Al3B3N5As [P3m1], fixed Al3B3N5P cell
functional: SCAN
remark: doubtful: the cells may differ in a second way, such as a distortion that only some of them made, so their differences needn't come from the stated change
N(E) within ~0.4 eV of EF: 0.110 states/eV per atom

IrRh [P4/mmm], -1.5% biaxial strain parallel to (001)
functional: DFT-PBE
average volume per atom: 14.0 A^3/atom

Hf3TiN4 [Pm-3m], +1% biaxial strain in the (111) plane
functional: DFT-r2SCAN
cell parameter a: 4.477 Å
ρ: 11.84 g cm⁻³
mean nearest-neighbour (NN) spacing: 2.238 Å
shortest Hf nearest-neighbour distance: 2.238 Å
first-shell Hf bond distance (max.): 2.238 Å
out-of-plane strain ε⊥ for the (111) orientation: -0.842 %

SnGeSi2Se8 [Imm2]
functional: DFT-PBE
N(E) within ~0.4 eV of EF: 0.455 states/eV per atom